DFT results

compound	space group	system	functional	remark	result
L10 AuCu	P4/mmm, tetragonal	Ca_Cu, 1 in 16	r²SCAN+SOC	-	DOS near EF (about ±0.4 eV) 0.306 states/eV per atom
Al6BP7	R3m, rhombohedral	Vac_P^0 (site 4 of 7), 56-atom cell	r²SCAN+rVV10	doubtful	total spin moment ms of the cell 1 μ_B
V7Ir	I4/mmm	-	HSE06	-	DOS near EF (about ±0.4 eV) 0.742 states/eV per atom
Al10AuCuNi4	C2, monoclinic	-	PET-OMat-S (machine-learned potential)	-	average volume per atom 13.9 A^3/atom
NiSiSr (001) surface	P213, cubic	9.4 Å film	SevenNet-0 (machine-learned potential)	-	surface energy σ 0.86 J/m^2
GeHfNi (100) surface	Pnma, orthorhombic	12.9 Å film	PET-OMat-S (machine-learned potential)	-	surface energy σ 2.10 J/m^2
GeInS3	C2/m, monoclinic	sheet, 2 layers	rVV10	-	EA 5.25 eV
As2GaIn	-	(110) film, about 8 Å thick, with P for the outermost As	HSE06	-	ionization potential 5.55 eV
Cs2I6Ta (111) surface	Fm-3m, cubic	13.1 Å film	r2SCAN	-	surface energy σ 0.07 J/m^2
Al2Ga5InN8	C222, orthorhombic	Vac_Ga^0 (site 2 of 3), 32-atom cell	r2SCAN	-	total spin moment ms of the cell 3 μ_B; maximum atom-resolved spin moment 0.604 μ_B
Al2C2CrHf3	P3m1, trigonal	B_C (next to 3 Cr and 3 Hf), 1 in 8	r2SCAN	-	substitution energy E_sub 0.79 eV
Mg14MnY	P-6m2, hexagonal	Cd_Mg (next to 12 Mg), 1 in 42	PBEsol	-	DOS near EF (about ±0.4 eV) 0.566 states/eV per atom; spin polarisation near the Fermi level -17.96 %; total spin moment ms of the cell 12.78 μ_B; maximum atom-resolved spin moment 3.995 μ_B
ScSbSe2Te	-	sheet	HSE06	-	theoretical widest band gap in the vicinity of the Fermi level 1.527 eV; theoretical occupied-unoccupied gap 1.527 eV
CuGaNSr	P4/nmm, tetragonal	-	PET-OMat-S (machine-learned potential)	-	softest optical mode frequency at q = 0 (negative if unstable) 74.70 1/cm
NiPdSn2 (10-10) surface	P-3m1, trigonal	13.9 Å film	HSE06	doubtful: it includes the strain energy of another functional's geometry	surface energy σ 1.06 J/m^2
Ge2PtZr2	P4/mbm, tetragonal	-	HSE06	doubtful: it includes the strain energy of another functional's geometry	ΔEf -0.98 eV per atom